[ωB97X-D3(BJ)] vapor-phase ligand metathesis of PtCl2(CO)2 with In(CH3)3 giving Pt(CH3)Cl(CO)2 and In(CH3)2Cl: length of the first reactant's platinum–chlorine bond undergoing reaction = 2.28 Å, Mayer bond order of the reacting Pt-Cl bond in the first reactant = 0.81, Hirshfeld charge of Pt in the first reactant = 0.33 e, length of the indium–carbon bond that reacts in the second reactant = 2.15 Å, Mayer bond order (MBO) of the reactive In–C bond in the second reactant = 1.03, Hirshfeld partial charge on the In atom of the second reactant = 0.60 e